Simulation summary

Compound & Case & Theory & Remark & Result \\
\hline
amorphous HfO$_{2}$ surface with 6.7 nm⁻² OH, modified by OH→Cl replacement at 1.7 nm⁻² & recoil ejection of Hf from the surface, Hf given momentum along the outward surface normal, 6 Hf-O and 1 Hf-Cl bonds to the rest of the surface, Δz = 3.57 Å below the highest atom, 1.19 nm² cell, 0 K & HSE06 on r2SCAN geometries & not checked against measurements; a learned potential made the glass & neutral Hf removal energy at frozen geometry 25.17 eV \\
initially bare TiN(100), then modified (added O: 8.4 per nm²) & recoil ejection of TiO4 from the surface, kick along the outward normal to the group TiO4 as a whole with ligands that it shared with its neighbours, which has 1 Ti-N and 4 O-Ti bonds to the surface and whose Ti lies 0.25 Å below the highest atom, 0.71 nm² cell at 0 K & r2SCAN+rVV10 on r2SCAN geometries & not checked against measurements & energy required to fully detach neutral TiO$_{4}$ without re-optimisation of either fragment 22.55 eV \\
pristine Si(100) in the p(2×2) buckled-dimer reconstruction after an uptake of 5.1 H atoms nm⁻² & recoil ejection of H from the surface, outermost H atom with 1 H-Si bond to the surface, recoil along the outward surface normal, 1.18 nm² cell, 0 K & r2SCAN+rVV10 on r2SCAN geometries & the same calculation in r2SCAN missed its lab check on differences between elements' cohesive energies & neutral H removal energy at frozen geometry 3.52 eV \\
bare Ge(111), with adatoms and rest atoms (2×2) & recoil ejection of Ge from the surface, kick along the outward normal to the Ge atom, which has 4 Ge-Ge bonds to the surface and is outermost, 1.66 nm² cell at 0 K & DFT-r2SCAN & this method missed its lab check on differences between elements' cohesive energies & neutral Ge removal energy at frozen geometry 4.91 eV \\
pristine Mo(100) after an uptake of 2.5 F atoms nm⁻² & recoil ejection of Mo from the surface, Mo kicked along the outward surface normal, bonded to the surface by 9 Mo-Mo and 1 Mo-F bonds, 1.70 Å beneath the topmost atom, 0.79 nm² supercell, T = 0 K & RPBE on r2SCAN geometries & the same calculation in r2SCAN missed its lab check on differences between elements' cohesive energies & neutral Mo removal energy at frozen geometry 6.78 eV \\
Si0.5Ge0.5(100)-(2×1), with one H on each dimer atom, then modified (added O: 6.5 per nm²) & recoil ejection of SiHO2 from the surface, kick along the outward normal to the group SiHO2 as a whole with ligands that it shared with its neighbours, which has 1 Si-O, 1 O-Ge and 1 O-Si bonds to the surface and whose Si lies 1.21 Å below the highest atom, 1.22 nm² cell at 0 K & PBEsol on r2SCAN geometries & not checked against measurements & energy required to fully detach neutral SiHO$_{2}$ without re-optimisation of either fragment 11.58 eV \\
rearranged form of fluorinated wurtzite ZnO(10-10), with F & recoil ejection of O from the surface, T = 0 K, cell area A = 1.34 nm², outward recoil ⊥ surface, O bound to 3 substrate Zn atoms, height −1.73 Å relative to the topmost atom & PBEsol on r2SCAN geometries & not checked against measurements & neutral O removal energy at frozen geometry 6.89 eV \\
amorphous Al$_{2}$O$_{3}$ bearing F, in a rearranged configuration & recoil ejection of Al from the surface, Al given momentum along the outward surface normal, 3 Al-O and 1 Al-F bonds to the rest of the surface, Δz = 2.74 Å below the highest atom, 1.11 nm² cell, 0 K & RPBE on r2SCAN geometries & not checked against measurements; a learned potential made the glass & neutral Al removal energy at frozen geometry 15.42 eV \\
initially bare Ru(0001), then modified (added O: 15.9 per nm²) & recoil ejection of O from the surface, kick along the outward normal to the O atom, which has 3 O-Ru bonds to the surface and is outermost, 0.76 nm² cell at 0 K & DFT-r2SCAN & this method missed its lab check on differences between elements' cohesive energies & neutral O removal energy at frozen geometry 4.60 eV \\
pristine Al(111) after an uptake of 3.6 O atoms nm⁻² & recoil ejection of Al from the surface, Al kicked along the outward surface normal, bonded to the surface by 6 Al-Al and 2 Al-O bonds, 0.61 Å beneath the topmost atom, 0.83 nm² supercell, T = 0 K & DFT-r2SCAN & this method missed its lab check on differences between elements' cohesive energies & neutral Al removal energy at frozen geometry 6.25 eV \\
AlN(0001) carrying 3 F per 4 outermost Al & recoil ejection of AlF from the surface, AlF with its shared ligands kicked outward normal to the surface, its Al bonded to 3 surface N atoms and its F atoms making 1 bonds to surface Al, Al 1.81 Å under the uppermost atom, 1.00 nm², 0 K & DFT-r2SCAN & not checked against measurements & energy required to fully detach neutral AlF without re-optimisation of either fragment 10.10 eV \\
α-cristobalite SiO2(101) with 4.9 Si-CH3 per nm² & recoil ejection of Si(CH3) from the surface, Si(CH$_{3}$) recoiling as a unit along the outward normal, bound to the surface by 3 Si–O bonds, its Si initially 2.42 Å below the uppermost atom, 1.63 nm² supercell at 0 K & r2SCAN+rVV10 on r2SCAN geometries & not checked against measurements & energy required to fully detach neutral Si(CH$_{3}$) without re-optimisation of either fragment 16.51 eV \\